DFT results

Within rigid-ion Morse (force field), ordered Si₀.₅Ge₀.₅O₂ [I4₁md, No. 109] (+2% uniaxial strain parallel to [001]) (remark: without LO-TO splitting) is found to have an ω_max(Γ) of 1019 cm^-1.